Simulation summary

Q: What does r²SCAN on r²SCAN+rVV10 geometries give for an O atom (bonded to C and Hf, and to Al of the surface) of intact adsorbed Hf(MeCp)2Me(OMe) on amorphous Al₂O₃ with a surface OH density of 7.2 nm⁻² (coverage 0.45 × 10¹⁴ cm⁻²) (remark: one small patch, and a learned potential made the glass; the surface is metastable, as it has a lower form; a bond of the surface opens)?
A: The Bader atomic charge q(O) in the electronic ground state is -1.33 e, the net Bader charge of the core-ionized oxygen atom, core-hole charge included is -0.77 e and the extra electrons in the adsorbate's Bader volumes with the core hole relative to the ground state (overestimate of charge transfer) is 0.10.

Task: estimate the r²SCAN on r²SCAN+rVV10 geometries result for a surface O atom (bonded to Si, and to Ti of the adsorbate; 0.5 Å below the adsorbate-free surface's top heavy atom; one of 2 alike) beside the adsorbed product of the step O-H* + O-TiI3* → (O)2TiI2* + HI (earlier: TiI4 binds at O-H and loses I as HI) on amorphous SiO₂ with a surface OH density of 4.1 nm⁻² (coverage 0.69 × 10¹⁴ cm⁻²) (remark: one small patch, and a learned potential made the glass; the surface is metastable, as it has a lower form; the product may have lower forms).
Answer: Bader atomic charge q(O) in the electronic ground state -1.34 e and net Bader charge of the core-ionized oxygen atom, core-hole charge included -0.80 e